Computed values

zinc-blende cadmium selenide (No. 216), +2.25% shear strain between [001] and [110]; DFT (r2SCAN); E_strained − E_unstrained: 1.034 meV atom⁻¹; shearing stress (τ): 0.512 GPa
wurtzite indium nitride (No. 186), +1.2% shear strain between [0001] and [1-100]; PET-OMat-S+D3(BJ) (machine-learned potential); E_strained − E_unstrained: 0.379 meV atom⁻¹; shearing stress (τ): 0.637 GPa
Cr2 Se1 Te1 (No. 38), -0.75% biaxial strain in the (100) plane; MACE-MPA-0 (machine-learned potential); E_strained − E_unstrained: 0.751 meV atom⁻¹; average in-plane stress (σxx + σyy)/2 (tensile > 0): -0.744 GPa
CdZn3S4 (P3m1), +2.4% uniaxial strain along [0001], other dimensions held; Stillinger-Weber (force field); E_strained − E_unstrained: 4.088 meV atom⁻¹; σ (uniaxial, tension positive): 2.441 GPa
RhCo (R-3m), +1.6% uniaxial strain along [0001]; MACE-MPA-0 (machine-learned potential); E_strained − E_unstrained: 3.524 meV atom⁻¹; σ (uniaxial, tension positive): 5.402 GPa
Mo1 S4 Sn1 (No. 187), +1.5% biaxial strain in the (0001) plane; r²SCAN+rVV10; E_strained − E_unstrained: 6.616 meV atom⁻¹; average in-plane stress (σxx + σyy)/2 (tensile > 0): 3.483 GPa
La3 O6 Y1 (No. 156), +1% biaxial strain in the (0001) plane, other dimensions held; DFT-PBE; E_strained − E_unstrained: 2.881 meV atom⁻¹; average in-plane stress (σxx + σyy)/2 (tensile > 0): 3.008 GPa
Ge1 O4 Si1 (No. 65), +1% biaxial strain in the (001) plane; rigid-ion Morse (force field); E_strained − E_unstrained: 2.486 meV atom⁻¹; average in-plane stress (σxx + σyy)/2 (tensile > 0): 4.391 GPa
Mg2MnSe3 (C2/m), -1% biaxial strain in the (100) plane; PET-OMat-S (machine-learned potential); E_strained − E_unstrained: 1.738 meV atom⁻¹; average in-plane stress (σxx + σyy)/2 (tensile > 0): -1.345 GPa
Ge1 Si1 Sn2 (No. 12), +4.5% biaxial strain in the (100) plane, other dimensions held; GFN1-xTB (tight binding); E_strained − E_unstrained: 46.21 meV atom⁻¹; average in-plane stress (σxx + σyy)/2 (tensile > 0): 5.471 GPa
stannite-type CZTSe, -1.2% biaxial strain in the (001) plane; DFT-PBE; E_strained − E_unstrained: 1.500 meV atom⁻¹; average in-plane stress (σxx + σyy)/2 (tensile > 0): -0.818 GPa
Al1 Ga3 P4 (No. 156), +2% uniaxial strain along [0001]; MACE-MPA-0 (machine-learned potential); E_strained − E_unstrained: 4.295 meV atom⁻¹; σ (uniaxial, tension positive): 3.248 GPa